{"formula": "Pd2AgSn", "sg": "Fm-3m", "xc": "r2SCAN+rVV10", "energy of formation [eV/atom]": -0.41}
{"formula": "FeGe2", "sg": "P42/mnm, tetragonal", "xc": "LDA", "remark": "doubtful: it includes the strain energy of another functional's geometry", "energy of formation [eV/atom]": -0.05}
{"formula": "epsilon-Hf3N2", "xc": "r2SCAN+D3(BJ)", "energy of formation [eV/atom]": -1.66}
{"formula": "RbK2LuBr6", "sg": "R3, rhombohedral", "xc": "HSE06", "energy of formation [eV/atom]": -2.03}
{"formula": "Ca2PdH4", "sg": "I4/mmm, tetragonal", "xc": "RPA@r2SCAN", "energy of formation [eV/atom]": -0.58}
{"formula": "Ga4Al3As7", "sg": "R3m", "xc": "LDA", "remark": "doubtful: it includes the strain energy of another functional's geometry", "energy of formation [eV/atom]": -0.40}
{"formula": "MnPtNi4", "sg": "Cmmm, orthorhombic", "xc": "PBEsol", "energy of formation [eV/atom]": -0.11}
{"formula": "ordered BaSn0.75Ge0.25O3", "sg": "P1, triclinic", "xc": "r²SCAN", "energy of formation [eV/atom]": -2.33}
{"formula": "ordered CdPbAs0.5PSb0.5", "sg": "C2, monoclinic", "xc": "HSE06", "energy of formation [eV/atom]": 0.03}
{"formula": "NiSe6IBr", "sg": "P1", "xc": "SCAN", "remark": "doubtful: it includes the strain energy of another functional's geometry", "energy of formation [eV/atom]": -0.16}
{"formula": "HfZrMoTe6", "sg": "P3m1, trigonal", "xc": "r²SCAN", "remark": "doubtful: it includes the strain energy of another functional's geometry", "energy of formation [eV/atom]": -0.67}
{"formula": "Ta2ZrGe6", "sg": "C222, orthorhombic", "xc": "PBEsol", "energy of formation [eV/atom]": -0.44}